| Crystal | Space group | System | Functional | Remark | Result |
|---|---|---|---|---|---|
| TiWN | I41md | - | r2SCAN+rVV10 | - | average DOS within approximately ±0.4 eV of the Fermi level 0.512 states/eV per atom |
| Ge2N2O | Cm | Ta substituting for Ge, 1 in 12 | LAK | doubtful: it includes the strain energy of another functional's geometry | substitution energy E_sub -1.21 eV |